DFT results

1. Al5N2As3 in R3m, on the lattice of Al5N2P3: DFT-r2SCAN computed band gap Eg 0.00 eV
2. Pd3Cu2 in R-3m, P = 8 GPa: DFT-PBEsol (remark: without LO-TO splitting) top zone-centre optical mode 273 cm-1
3. Sn2Cd3STe4 in R3m: GW (G₀W₀@r2SCAN) computed band gap Eg 0.75 eV
4. Zn6SnO8 in Fm-3m: PBEsol+U static dielectric constant 21.1
5. InAg2Bi in Pm, P = 8 GPa: DFT-HSE06 computed band gap Eg 0.00 eV
6. AgHS in Aem2, (100) in-plane biaxial strain of +1.5%: GW (G₀W₀@PBEsol) computed minimum direct energy gap 3.759 eV
7. Ba2SrLa4O9 in R3: DFT-r2SCAN computed band gap Eg 3.47 eV
8. Mg4NiRh in Cmmm: DFT-PBEsol ΔEf -0.23 eV/atom
9. CdHgZn2S4 in P-42m, [110], [001] shear strain component = +3.6%: PET-OMAD-S (machine-learned potential) lowest Γ-point phonon frequency excluding acoustic modes (imaginary reported as negative) 41.17 cm-1
10. Ag2SiSn in P4/mmm: DFT-PBEsol bulk resistivity × MFP, c direction 10.65 10⁻¹⁶ Ω m²
11. TaZr2 in P6/mmm: DFT-PBEsol ΔEf 0.15 eV/atom
12. NbRh3Ga2 in P4/mmm: DFT-PBEsol lowest Γ-point phonon frequency excluding acoustic modes (imaginary reported as negative) 96.33 cm-1
13. RbCdInCl6 in P312: DFT (LDA) computed band gap Eg 3.34 eV
14. Cs2KNaOAt2 in Immm: r2SCAN+rVV10 V/N 38.5 Å3/atom
15. Hf3VN4 in P-6m2: HSE12s computed band gap Eg 0.00 eV
16. SrN6 in Fddd, P = 7.5 GPa: DFT-PBEsol V/N 12.7 Å3/atom